DFT results

AgCd2InS4 (I-42m) (-3% biaxial strain in the (001) plane) was studied in DFT-PBEsol (remark: doubtful), where its static k value equals 10.7. Within SevenNet-l3i5 (machine-learned potential), In2GaAl3N6 (P31m) is found to have a bulk modulus of 161 GPa.